First-principles data

When one Zr atom on defect-free freestanding single-layer InSe (where it lands) is calculated with r²SCAN+rVV10 (remark: this method missed its lab check), the perpendicular distance from the mid-plane of the sheet is 4.38 Å.

When single Zr atom on freestanding 1T-PtS2 monolayer with two S vacancies at nearest sites on opposite faces (at the transition state for passing through) is calculated with r²SCAN+rVV10, the perpendicular distance from the mid-plane of the sheet is 1.41 Å, the Bader partial charge of zirconium is 1.81 e, the μ_Zr (Hirshfeld) is 0.00 Bohr magnetons, the total magnetization is 0.0 Bohr magnetons, the shortest Zr-Pt distance is 2.44 Å and the shortest Zr-S distance is 2.92 Å.

We ran r²SCAN+rVV10 on single Zn atom on freestanding monolayer 1H-MoTe2 with a V_Mo defect (at the transition state for passing through) and found that its perpendicular distance from the mid-plane of the sheet is 4.80 Å, its Bader partial charge of zinc is 0.01 e, its μ_Zn (Hirshfeld) is 0.00 Bohr magnetons, its total magnetization is 4 Bohr magnetons, its shortest Zn-Te distance is 3.66 Å and its E_def of the sheet is 0.00 eV.

When one argon atom on suspended defect-free monolayer 1H-WSe2 (in its physisorption well) is calculated with r²SCAN+rVV10, the perpendicular distance to the sheet mid-plane is 5.03 Å, the AIM atomic charge q(Ar) is -0.01 e, the closest Ar···Se contact distance between guest and sheet is 3.85 Å, the greatest distance by which a membrane atom is displaced is 0.00 Å and the total spin moment Ms is 0.00 Bohr magnetons.